Simulation summary

LDA run on ordered W₀.₂₅Mo₀.₇₅Ru (space group P6̄m2) finished: density of states within about 0.2 eV of the Fermi energy = 0.903 states/eV per atom
SCAN run on Ti2TaPd3Si3 (space group Amm2) finished: density of states within about 0.2 eV of the Fermi energy = 0.447 states/eV per atom
PBE run on PdCoSi₂ (space group P2₁/m), applied [100]–[010] shear of +3.6% finished: density of states within about 0.2 eV of the Fermi energy = 0.329 states/eV per atom, strain energy Es = 5.485 meV per atom, shear stress τ = 3.636 GPa
PBE run on MoTa (space group Cmmm) finished: density of states within about 0.2 eV of the Fermi energy = 0.726 states/eV per atom, average Fermi velocity = 6.483 10⁵ m/s
PBEsol run on InSb (space group Pmmn) finished: density of states within about 0.2 eV of the Fermi energy = 0.443 states/eV per atom, average Fermi velocity = 10.39 10⁵ m/s
PBE run on Hf2ZrNb2N5 (space group R-3m), +1% biaxial strain in the (0001) plane finished: density of states within about 0.2 eV of the Fermi energy = 0.401 states/eV per atom, ⟨σ∥⟩ (tension positive) = 3.951 GPa
r2SCAN run on TiZr₂Hf₂N₅ (space group Immm), (010) biaxial strain, ε∥ = -3%, ε⊥ = 0 finished: density of states within about 0.2 eV of the Fermi energy = 0.302 states/eV per atom, strain energy Es = 49.30 meV per atom, ⟨σ∥⟩ (tension positive) = -24.97 GPa
LDA run on TaNbC2 (space group P-6m2) finished: density of states within about 0.2 eV of the Fermi energy = 0.415 states/eV per atom, average Fermi velocity = 6.390 10⁵ m/s
PBEsol run on MoTaCN (space group R3m) finished: density of states within about 0.2 eV of the Fermi energy = 0.347 states/eV per atom, average Fermi velocity = 5.800 10⁵ m/s
PBE run on Cr2HfZrN4 (space group P2/m), on the lattice of Cr2HfTiN4 finished: density of states within about 0.2 eV of the Fermi energy = 0.214 states/eV per atom, DOS spin polarization near EF = -84.06 %, maximum local spin moment = 2.146 μB
WC run on VMoCl4 (space group P2/m) finished: density of states within about 0.2 eV of the Fermi energy = 0.380 states/eV per atom, DOS spin polarization near EF = 56.86 %, maximum local spin moment = 1.936 μB
PBEsol run on Hf2ZrWC4 (space group C2/m), -1% biaxial strain in the (100) plane finished: density of states within about 0.2 eV of the Fermi energy = 0.289 states/eV per atom, strain energy Es = 4.380 meV per atom, ⟨σ∥⟩ (tension positive) = -5.902 GPa
LDA run on Ge₃Sn₂C₃ (space group P3m1), uniaxially strained by +1.2% along [0001] finished: density of states within about 0.2 eV of the Fermi energy = 0.319 states/eV per atom
PBEsol run on InAlLa₂GeSi (space group Imm2), uniaxially strained by +1.5% along [100] finished: density of states within about 0.2 eV of the Fermi energy = 0.262 states/eV per atom, strain energy Es = 1.087 meV per atom, uniaxial stress (tension positive) = 1.129 GPa
PBE run on Ti₂HfN₃ (space group P3̄m1) finished: density of states within about 0.2 eV of the Fermi energy = 0.366 states/eV per atom, direction-averaged Drude plasma frequency = 6.482 eV, in-plane Drude plasma frequency = 6.524 eV, ħω_p,c = 6.397 eV, direction-averaged ρλ = 8.110 10⁻¹⁶ Ω m², product of resistivity and electron mean free path in the ab plane = 7.694 10⁻¹⁶ Ω m²
PBE run on PtAl (space group P2₁3), lattice parameters set to MgPt values (remark: doubtful) finished: density of states within about 0.2 eV of the Fermi energy = 0.213 states/eV per atom